Au$_{2}$CdGeSe$_{2}$S$_{2}$ [C2] was studied in r2SCAN+rVV10, where its formation energy equals -0.26 eV/atom. Within r2SCAN+rVV10, a (210)-oriented surface of In$_{2}$SbTe [P4/mmm] is found to have a surface energy of 0.51 J/m2.